Relaxed structures from a DFT study of an O vacancy near the interface of orthorhombic HfO2(100) on amorphous SiO2

They can include metastable forms and reference structures, such as a clean host or a free molecule. Learned potentials proposed many of the starting structures, and made any amorphous part.

A reaction's end (HHf50O173Si37, net moment 1 μB), relaxed in HSE06:
261
Lattice="11.2608 0 0 0.0512 11.2991 0 0 0 25.829" pbc="T T T"
O 9.642 7.997 0.034
O 11.172 10.235 0.046
O 6.707 1.108 0.149
O 2.87 6.03 0.128
O 4.935 7.661 0.213
O 9.269 1.936 0.291
O 0.342 6.788 0.32
O 7.24 8.862 0.279
O 4.854 4.162 0.43
O 2.455 10.945 0.384
Hf 2.401 1.858 0.929
Hf 1.091 4.977 0.941
Hf 9.074 4.142 0.959
Hf 3.553 9.317 1.082
Hf 11.255 8.59 1.202
Hf 6.807 10.711 1.25
Hf 4.612 5.898 1.277
Hf 10.422 0.631 1.427
Hf 5.877 2.817 1.362
Hf 8.193 7.4 1.418
O 8.755 10.732 1.749
O 4.22 1.621 1.777
O 10.868 3.727 1.842
O 6.546 6.206 1.881
O 1.862 8.451 1.891
O 0.944 1.114 2.438
O 7.671 3.345 2.426
O 2.016 3.414 2.417
O 5.317 10.076 2.388
O 3.208 5.588 2.644
O 8.853 5.614 2.581
O 4.156 7.899 2.64
O 9.889 7.925 2.566
O 6.462 1.038 2.719
O 10.993 10.215 2.672
O 0.722 6.147 2.94
O 5.294 4.015 3.037
O 7.483 8.659 2.995
O 3.021 10.701 3.017
O 9.771 1.647 3.105
Hf 4.593 0.532 3.592
Hf 0.265 2.859 3.601
Hf 7.031 5.116 3.645
Hf 2.419 7.318 3.607
Hf 9.243 9.68 3.712
Hf 7.923 1.83 4.014
Hf 3.422 4.079 4.005
Hf 10.272 6.299 4.017
Hf 5.636 8.579 3.958
Hf 1.264 10.857 3.971
O 3.49 1.988 4.453
O 10.31 4.244 4.518
O 5.809 6.523 4.482
O 1.255 8.773 4.499
O 8.076 11.082 4.526
O 0.518 1.306 5.009
O 5.055 10.34 5.006
O 7.279 3.579 5.053
O 2.747 5.826 5.104
O 9.537 8.098 5.051
O 1.676 3.558 5.205
O 8.442 5.827 5.202
O 3.932 8.073 5.239
O 10.682 10.36 5.246
O 6.164 1.318 5.303
O 9.135 2.045 5.749
O 4.658 4.272 5.714
O 0.182 6.534 5.721
O 6.927 8.815 5.677
O 2.465 11.069 5.708
Hf 2.3 1.814 6.258
Hf 9.075 4.092 6.28
Hf 4.559 6.343 6.263
Hf 0.078 8.62 6.254
Hf 6.831 10.874 6.263
Hf 10.326 0.65 6.597
Hf 5.839 2.891 6.648
Hf 1.363 5.134 6.646
Hf 8.088 7.421 6.584
Hf 3.642 9.662 6.597
O 6.402 6.227 7.106
O 1.918 8.547 7.128
O 4.117 1.759 7.175
O 10.902 3.984 7.163
O 8.646 10.809 7.16
O 0.834 1.156 7.573
O 9.869 7.951 7.627
O 5.397 10.226 7.627
O 7.614 3.449 7.702
O 3.148 5.664 7.675
O 8.749 5.687 7.819
O 4.268 7.967 7.836
O 11.003 10.195 7.798
O 6.507 1.177 7.938
O 1.99 3.399 7.906
O 0.774 6.261 8.335
O 7.506 8.552 8.322
O 9.749 1.76 8.414
O 5.246 3.961 8.413
O 3.076 10.801 8.359
Hf 4.733 0.659 8.926
Hf 0.192 2.891 8.924
Hf 6.927 5.215 8.89
Hf 2.505 7.422 8.857
Hf 9.199 9.718 8.856
Hf 1.23 10.799 9.13
Hf 10.178 6.412 9.166
Hf 7.909 1.937 9.325
Hf 3.42 4.041 9.33
Hf 5.687 8.69 9.272
O 1.217 8.75 9.643
O 5.684 6.596 9.672
O 10.282 4.346 9.812
O 8.251 11.237 9.939
O 3.532 1.972 9.969
O 0.65 1.238 10.08
O 2.731 5.836 10.234
O 9.569 8.154 10.211
O 5.165 10.456 10.212
O 10.675 10.361 10.331
O 7.285 3.721 10.386
O 8.39 5.966 10.381
O 3.877 8.193 10.513
O 6.169 1.472 10.579
O 1.611 3.551 10.597
O 6.983 8.936 10.941
O 4.641 4.314 11.03
O 11.273 6.559 10.995
O 9.116 2.219 11.134
O 2.267 10.828 11.104
Hf 4.45 6.407 11.414
Hf 0.128 8.653 11.41
Hf 2.183 1.562 11.484
Hf 9.018 4.277 11.479
Hf 6.719 10.944 11.629
Hf 9.955 0.428 11.652
Hf 1.246 5.278 11.829
Hf 8.208 7.549 11.82
Hf 5.901 3.06 12.068
O 6.364 6.361 12.135
O 1.814 8.226 12.284
Hf 3.332 9.484 12.314
O 10.837 3.998 12.483
O 0.302 1.497 12.578
O 8.445 11.06 12.556
O 3.018 5.82 12.808
O 3.475 1.012 12.938
O 9.879 8.167 12.851
O 10.964 10.3 12.904
O 8.762 5.799 12.978
O 5.175 10.37 13.039
O 6.092 1.276 13.075
O 4.607 7.742 13.14
O 1.93 3.284 13.232
O 7.456 3.806 13.19
Si 0.317 2.888 13.376
Si 6.086 7.224 13.547
O 7.278 8.258 13.523
O 4.562 3.429 13.557
Si 4.802 0.526 13.739
O 0.817 5.842 13.754
Si 10.315 9.265 13.985
Si 7.785 5.149 14.123
O 2.716 9.853 14.188
Si 2.289 6.129 14.301
Si 3.192 3.521 14.358
O 6.449 6.002 14.586
O 11.065 2.704 14.839
O 0.311 8.716 14.818
O 2.917 4.897 15.146
O 9.163 9.582 15.073
O 2.536 7.438 15.19
Si 1.877 8.925 15.191
O 4.799 0.68 15.364
O 2.917 2.375 15.47
O 8.623 4.968 15.488
O 0.372 0.279 15.927
Si 11.05 1.759 16.143
Si 4.164 1.833 16.339
O 9.428 7.328 16.425
O 9.482 1.593 16.5
O 5.149 3.125 16.534
Si 9.14 8.922 16.563
Si 9.365 5.748 16.713
O 1.764 9.529 16.716
O 10.766 4.989 16.995
Si 0.504 10.463 17.126
O 0.538 2.613 17.3
O 7.702 9.133 17.329
O 10.368 9.643 17.349
O 7.566 3.092 17.428
O 3.734 1.372 17.839
Si 8.912 2.325 17.839
Si 6.086 3.574 17.775
Si 10.835 3.713 18.033
O 6.114 5.16 18.152
O 8.662 5.515 18.152
O 0.632 0.062 18.472
O 8.501 1.115 18.821
Si 7.024 8.903 18.808
Si 7.347 5.815 19.018
O 5.581 2.74 19.061
O 5.41 8.918 19.11
Si 4.288 1.81 19.315
O 7.389 7.399 19.251
O 0.236 4.162 19.43
O 1.041 6.714 19.616
O 7.624 10.066 19.747
O 0.841 9.312 19.835
Si 8.516 0.045 20.008
Si 0.336 10.816 19.955
O 4.748 0.493 20.102
O 3.118 8.236 20.323
O 10.038 10.797 20.276
O 3.31 2.592 20.353
O 7.419 5.077 20.449
Si 0.918 5.274 20.353
Si 1.526 8.023 20.441
Si 4.67 8.588 20.534
O 2.421 4.928 20.793
O 0.976 0.389 21.108
O 4.952 4.473 21.126
O 8.046 0.837 21.307
O 5.355 7.355 21.326
Si 3.485 3.88 21.351
O 4.855 9.779 21.613
Si 4.652 0.07 21.663
Si 6.464 4.589 21.661
O 0.075 5.441 21.725
H 10.073 2.921 21.901
O 0.939 7.895 21.951
O 6.992 3.154 22.148
O 3.253 0.445 22.318
Si 7.189 1.586 22.406
Si 1.681 0.639 22.524
O 5.778 0.822 22.54
Si 0.391 6.618 22.797
O 6.439 5.657 22.886
Si 5.493 6.978 22.895
O 3.323 3.674 22.959
O 1.372 2.116 23.112
O 4.068 6.742 23.601
O 10.321 6.801 23.681
O 6.213 8.176 23.743
O 1.246 10.872 23.653
O 8.06 1.47 23.766
O 1.597 6.288 23.801
Si 2.484 2.852 24.082
Si 2.811 6.991 24.624
O 3.301 1.76 24.923
O 2.653 8.508 25.148
Si 5.88 8.682 25.224
Si 1.151 11.075 25.234
Si 7.895 1.96 25.262
Si 10.137 6.457 25.265
O 1.853 3.59 25.445
O 10.629 4.812 25.507
O 7.406 3.453 25.634
O 5.21 10.109 25.596
O 0.584 1.242 25.745
O 8.596 5.911 25.816

A reaction's end (HHf50O173Si37, net moment 1 μB), relaxed in HSE06:
261
Lattice="11.2608 0 0 0.0512 11.2991 0 0 0 25.829" pbc="T T T"
O 11.162 10.215 0.027
O 6.714 1.069 0.144
O 2.894 6 0.145
O 4.959 7.635 0.224
O 9.275 1.891 0.275
O 0.367 6.76 0.294
O 7.257 8.846 0.264
O 4.887 4.147 0.406
O 2.445 10.9 0.363
Hf 9.085 4.102 0.939
Hf 2.395 1.824 0.952
Hf 1.107 4.964 0.978
Hf 3.549 9.271 1.059
Hf 11.251 8.56 1.171
Hf 5.881 2.786 1.341
Hf 4.623 5.862 1.292
Hf 6.803 10.678 1.259
Hf 10.419 0.6 1.43
Hf 8.203 7.362 1.378
O 4.221 1.606 1.786
O 10.87 3.692 1.847
O 8.753 10.704 1.75
O 6.563 6.182 1.866
O 1.854 8.419 1.875
O 0.933 1.081 2.449
O 7.662 3.316 2.408
O 2.009 3.372 2.447
O 5.305 10.045 2.391
O 9.881 7.897 2.531
O 3.176 5.552 2.629
O 8.858 5.579 2.562
O 4.148 7.862 2.633
O 6.455 1.007 2.717
O 10.991 10.178 2.661
O 0.708 6.122 2.932
O 5.28 4.017 3.01
O 7.476 8.629 2.973
O 3.009 10.683 3.016
O 9.759 1.618 3.103
Hf 4.582 0.503 3.593
Hf 0.251 2.828 3.609
Hf 7.03 5.09 3.629
Hf 2.411 7.292 3.599
Hf 9.23 9.65 3.695
Hf 5.631 8.549 3.949
Hf 7.912 1.799 4.01
Hf 3.412 4.05 4.003
Hf 10.256 6.271 4.006
Hf 1.253 10.826 3.97
O 3.488 1.962 4.463
O 10.298 4.22 4.518
O 5.799 6.493 4.468
O 1.244 8.742 4.492
O 8.064 11.048 4.521
O 0.503 1.275 5.015
O 7.265 3.55 5.038
O 9.525 8.065 5.032
O 5.042 10.309 5.007
O 2.734 5.796 5.094
O 1.665 3.528 5.212
O 8.428 5.8 5.191
O 3.921 8.044 5.231
O 10.666 10.33 5.24
O 6.153 1.288 5.305
O 9.121 2.017 5.745
O 4.648 4.245 5.71
O 0.167 6.506 5.714
O 6.916 8.786 5.668
O 2.45 11.041 5.709
Hf 0.062 8.59 6.247
Hf 2.283 1.784 6.261
Hf 9.056 4.064 6.274
Hf 4.542 6.314 6.256
Hf 6.813 10.843 6.261
Hf 10.309 0.62 6.595
Hf 5.819 2.86 6.647
Hf 1.344 5.105 6.643
Hf 8.072 7.391 6.576
Hf 3.625 9.631 6.596
O 6.385 6.203 7.1
O 1.899 8.516 7.122
O 4.096 1.734 7.181
O 10.882 3.956 7.161
O 8.626 10.785 7.158
O 0.815 1.129 7.581
O 9.848 7.926 7.618
O 5.378 10.198 7.63
O 7.59 3.422 7.694
O 3.127 5.638 7.667
O 8.732 5.658 7.809
O 4.248 7.938 7.834
O 10.983 10.168 7.795
O 6.478 1.151 7.946
O 1.966 3.374 7.913
O 0.751 6.234 8.332
O 7.485 8.523 8.317
O 9.723 1.736 8.408
O 5.221 3.936 8.411
O 3.052 10.771 8.358
Hf 4.702 0.632 8.933
Hf 0.165 2.864 8.923
Hf 6.904 5.19 8.885
Hf 2.482 7.391 8.854
Hf 9.176 9.694 8.853
Hf 1.204 10.776 9.133
Hf 10.155 6.388 9.161
Hf 7.882 1.908 9.325
Hf 3.399 4.01 9.332
Hf 5.666 8.662 9.27
O 1.194 8.724 9.641
O 5.659 6.569 9.67
O 10.265 4.325 9.812
O 8.224 11.21 9.935
O 3.495 1.942 9.973
O 0.602 1.212 10.094
O 2.704 5.804 10.232
O 9.547 8.129 10.208
O 5.127 10.426 10.222
O 10.648 10.332 10.327
O 7.256 3.694 10.381
O 8.362 5.945 10.363
O 3.854 8.159 10.508
O 6.142 1.445 10.598
O 1.581 3.519 10.608
O 6.957 8.917 10.938
O 4.619 4.285 11.033
O 11.242 6.533 10.998
O 9.092 2.196 11.123
O 2.235 10.811 11.096
Hf 4.424 6.373 11.416
Hf 0.104 8.627 11.412
Hf 2.134 1.549 11.495
Hf 8.99 4.253 11.463
Hf 9.932 0.408 11.645
Hf 6.688 10.921 11.64
Hf 1.204 5.242 11.838
Hf 8.186 7.53 11.812
Hf 5.871 3.034 12.085
O 6.344 6.333 12.132
O 1.794 8.204 12.273
Hf 3.316 9.462 12.275
O 10.783 3.971 12.508
O 0.254 1.478 12.606
O 8.419 11.049 12.555
O 2.982 5.785 12.805
O 3.438 1.001 12.93
O 8.744 5.785 12.943
O 9.843 8.166 12.861
O 10.948 10.286 12.893
O 5.14 10.35 13.038
O 6.051 1.255 13.104
O 4.587 7.704 13.14
O 7.441 3.786 13.192
O 1.851 3.272 13.26
Si 0.239 2.859 13.424
Si 6.07 7.196 13.545
O 7.255 8.239 13.518
O 4.503 3.409 13.55
Si 4.749 0.5 13.746
O 0.78 5.836 13.752
Si 10.293 9.269 13.987
Si 7.794 5.135 14.107
O 2.699 9.842 14.145
Si 2.256 6.111 14.295
Si 3.135 3.5 14.358
O 6.459 5.978 14.587
O 0.296 8.716 14.809
O 10.918 2.669 14.874
O 9.173 9.641 15.096
O 2.869 4.876 15.152
O 2.519 7.426 15.168
Si 1.869 8.915 15.153
O 4.708 0.645 15.374
O 2.818 2.336 15.44
O 8.699 4.982 15.432
O 0.384 0.363 16.006
Si 4.052 1.804 16.331
Si 11.024 1.827 16.255
O 9.417 7.39 16.398
O 5.019 3.115 16.468
Si 9.415 5.801 16.642
Si 9.173 8.983 16.592
O 1.798 9.542 16.666
O 9.532 1.593 16.801
O 10.894 5.191 16.907
Si 0.575 10.488 17.135
O 0.596 2.75 17.283
O 7.444 2.966 17.28
O 7.765 9.196 17.408
O 10.429 9.681 17.366
Si 5.998 3.538 17.676
O 3.614 1.409 17.847
Si 8.528 2.012 18
Si 11.269 4.064 18.026
O 6.104 5.115 18.03
O 8.666 5.502 18.034
O 0.913 11.294 18.502
O 7.814 0.663 18.59
H 10.067 3.637 18.765
Si 7.34 5.753 18.889
Si 7.082 8.882 18.87
O 5.49 2.769 18.996
O 1.089 4.574 19.093
O 7.241 7.318 19.141
O 5.493 9.125 19.206
Si 4.183 1.883 19.31
O 1.488 7.073 19.691
O 9.96 0.048 19.979
O 7.9 9.752 19.968
Si 0.302 11.002 19.966
Si 8.42 11.275 19.952
O 4.635 0.58 20.122
O 0.522 9.438 20.184
O 7.477 5.039 20.323
Si 1.389 5.579 20.291
O 3.253 2.722 20.365
O 3.119 8.95 20.517
Si 1.612 8.371 20.643
Si 4.736 8.9 20.643
O 2.804 5.214 20.949
O 0.941 0.567 21.126
O 7.885 0.815 21.224
O 5.158 4.249 21.233
O 5.189 7.512 21.343
Si 3.615 3.922 21.431
O 0.31 5.578 21.516
Si 6.656 4.608 21.64
Si 4.675 0.266 21.712
O 5.18 10.025 21.729
O 1.123 7.973 22.137
O 7.377 3.283 22.203
O 3.235 0.455 22.355
Si 7.241 1.692 22.382
Si 1.667 0.712 22.546
O 5.694 1.24 22.502
O 6.553 5.796 22.738
Si 0.51 6.602 22.773
Si 5.498 7.025 22.856
O 3.373 3.678 23.018
O 1.382 2.174 23.171
O 4.14 6.655 23.632
O 10.401 6.684 23.623
O 1.21 10.91 23.634
O 8.064 1.381 23.747
O 6.205 8.206 23.733
O 1.661 6.172 23.805
Si 2.524 2.862 24.133
Si 2.856 6.923 24.619
O 3.317 1.738 24.954
O 2.687 8.451 25.116
Si 7.904 1.906 25.241
Si 10.174 6.403 25.225
Si 5.885 8.667 25.226
Si 1.139 11.065 25.223
O 1.892 3.57 25.508
O 10.658 4.768 25.515
O 7.422 3.405 25.599
O 5.21 10.088 25.609
O 0.585 1.225 25.761
O 8.62 5.867 25.782
O 9.662 7.948 25.803
